Computed values

PET-OMAD-S (machine-learned potential) gives B11 TiAu (P4/nmm) an elastic stiffness coefficient c44 of 101.5 GPa, an isotropic Poisson ratio (VRH) of 0.300, a longitudinal acoustic velocity (polycrystalline average) of 4.412 km s⁻¹, a vt (polycrystal) of 2.357 km s⁻¹ and a θD from the mean sound velocity of 308.5 K.
PET-MAD-S 1.6 (machine-learned potential) predicts that B2 CdSc has a cell volume per atom of 22 Å³ per atom.